{"formula": "triclinic C8 Ge1 Si10 Sn1", "sg": "P1", "xc": "RPBE", "D(E) averaged from about 0.4 eV below to about 0.4 eV above EF [states/eV per atom]": 0.093}
{"formula": "C2As2Te", "sg": "P-3m1", "xc": "PBE+D3(BJ)", "D(E) averaged from about 0.4 eV below to about 0.4 eV above EF [states/eV per atom]": 0.236}
{"formula": "MoVS4", "sg": "P-6m2", "case": "As substituting for S (next to 3 Mo), 6.25% As", "xc": "PBE+D3(BJ)", "D(E) averaged from about 0.4 eV below to about 0.4 eV above EF [states/eV per atom]": 0.440, "spin polarization near EF [%]": -19.23, "total spin moment ms of the cell [μB]": 2.877, "largest single-site spin moment (m_max) [μB]": 0.707}
{"formula": "tetragonal palladium silicide", "sg": "I4/mmm", "case": "neutral silicon-on-palladium antisite defect (SiPd), biaxial ε∥ = +1.5% on (001), 24 atoms/cell", "xc": "DFT-PBEsol", "D(E) averaged from about 0.4 eV below to about 0.4 eV above EF [states/eV per atom]": 0.453}
{"formula": "tetragonal Fe1 La1 Si1", "sg": "P4/nmm", "case": "iron-site nickel (NiFe), 1 out of 8", "xc": "LAK", "D(E) averaged from about 0.4 eV below to about 0.4 eV above EF [states/eV per atom]": 0.673}
{"formula": "HfZrCN", "sg": "R3m", "case": "W substituting for Hf, 1 in 7", "xc": "DFT-PBE", "D(E) averaged from about 0.4 eV below to about 0.4 eV above EF [states/eV per atom]": 0.236}
{"formula": "hexagonal C2 Mo1 Ta1", "sg": "P6̄m2", "case": "neutral molybdenum vacancy (VMo), supercell of 36 atoms", "xc": "DFT-r2SCAN", "D(E) averaged from about 0.4 eV below to about 0.4 eV above EF [states/eV per atom]": 0.427}
{"formula": "trigonal S2 Se2 Ta1 W1", "sg": "P3m1", "case": "neutral sulfur self-interstitial (Sᵢ), supercell of 24 atoms", "xc": "DFT-r2SCAN", "D(E) averaged from about 0.4 eV below to about 0.4 eV above EF [states/eV per atom]": 0.280}
{"formula": "cubic Co1 H6 Sr2", "sg": "Fm3̄m", "case": "strontium-site indium (InSr), 1 out of 8", "xc": "DFT-PBE", "D(E) averaged from about 0.4 eV below to about 0.4 eV above EF [states/eV per atom]": 0.185}
{"formula": "hcp aluminum(101̄0) surface", "sg": "P6₃/mmc", "case": "t_film = 9.8 Å", "xc": "MS2", "D(E) averaged from about 0.4 eV below to about 0.4 eV above EF [states/eV per atom]": 0.453}
{"formula": "cubic Cd3 Pb1 Se4", "sg": "Pm3̄m", "xc": "DFT-PBE", "D(E) averaged from about 0.4 eV below to about 0.4 eV above EF [states/eV per atom]": 0.160, "G_VRH [GPa]": 25.97, "Hill-averaged Young's modulus [GPa]": 67.34, "νH": 0.296, "polycrystalline longitudinal sound velocity [km s⁻¹]": 3.562, "shear sound speed (polycrystalline) [km s⁻¹]": 1.916}
{"formula": "orthorhombic Co2 Ge3 Pd1 Ti3", "sg": "Amm2", "xc": "DFT-PBEsol", "D(E) averaged from about 0.4 eV below to about 0.4 eV above EF [states/eV per atom]": 0.813, "spin polarization near EF [%]": -0.47, "largest single-site spin moment (m_max) [μB]": 0.221, "alloy formation enthalpy from the P31m parent compounds TiPdGe and TiCoGe [meV/atom]": 13.81}
{"formula": "orthorhombic Fe4 Ni7 Pt5", "sg": "Cmm2", "xc": "DFT-r2SCAN", "D(E) averaged from about 0.4 eV below to about 0.4 eV above EF [states/eV per atom]": 0.591, "spin polarization near EF [%]": -56.26, "largest single-site spin moment (m_max) [μB]": 3.379}
{"formula": "tetragonal As2 Ni2 Sr1", "sg": "I4/mmm", "case": "with +3% equibiaxial strain parallel to (001) in the ordered crystal's frame", "xc": "DFT-r2SCAN", "D(E) averaged from about 0.4 eV below to about 0.4 eV above EF [states/eV per atom]": 0.568}
{"formula": "AuBe5-type ZrNi₅", "sg": "F4̄3m", "xc": "r²SCAN+rVV10", "remark": "doubtful", "D(E) averaged from about 0.4 eV below to about 0.4 eV above EF [states/eV per atom]": 0.877, "spin polarization near EF [%]": -47.85}
{"formula": "ZrTiN2", "sg": "R-3m", "case": "neutral Ti-on-Zr antisite, 28-atom cell", "xc": "DFT (LDA)", "D(E) averaged from about 0.4 eV below to about 0.4 eV above EF [states/eV per atom]": 0.404}
{"formula": "tetragonal Al8 Cu1 Mo2 Ni1", "sg": "P4/mmm", "case": "neutral nickel-on-molybdenum antisite defect (NiMo) (next to 8 Al and 2 Cu), supercell of 24 atoms", "xc": "DFT-PBEsol", "D(E) averaged from about 0.4 eV below to about 0.4 eV above EF [states/eV per atom]": 0.353}
{"formula": "orthorhombic Co2 Hf3 Si3", "sg": "Cmcm", "case": "hafnium-site titanium (TiHf) (15-fold site), 16.7% Ti substitution", "xc": "DFT-r2SCAN", "D(E) averaged from about 0.4 eV below to about 0.4 eV above EF [states/eV per atom]": 0.687}
{"formula": "Hf4InAlC2", "sg": "P-6m2", "case": "Zn substituting for In, 1 in 4", "xc": "DFT-PBE", "D(E) averaged from about 0.4 eV below to about 0.4 eV above EF [states/eV per atom]": 0.343}
{"formula": "CuIn2O4", "sg": "Fd-3m", "case": "neutral O interstitial, 28-atom cell", "xc": "DFT-PBE", "remark": "doubtful", "D(E) averaged from about 0.4 eV below to about 0.4 eV above EF [states/eV per atom]": 0.386, "spin polarization near EF [%]": -54.60}
{"formula": "monoclinic Hf1 Ta2 Te8 Zr1", "sg": "P2/m", "xc": "DFT-PBE", "D(E) averaged from about 0.4 eV below to about 0.4 eV above EF [states/eV per atom]": 0.448}
{"formula": "tetragonal Cu1 O2 Sn1", "sg": "P4mm", "xc": "DFT (LDA)", "remark": "doubtful", "D(E) averaged from about 0.4 eV below to about 0.4 eV above EF [states/eV per atom]": 0.400}
{"formula": "trigonal Ge1 Si1 Sn1", "sg": "P3m1", "case": "neutral oxygen at an interstitial site (Oᵢ), supercell of 24 atoms", "xc": "DFT-r2SCAN", "remark": "doubtful", "D(E) averaged from about 0.4 eV below to about 0.4 eV above EF [states/eV per atom]": 0.039}
{"formula": "orthorhombic C2 Ni1 Y1", "sg": "Amm2", "case": "nickel-site palladium (PdNi), 1 out of 8", "xc": "DFT-PBEsol", "D(E) averaged from about 0.4 eV below to about 0.4 eV above EF [states/eV per atom]": 0.311}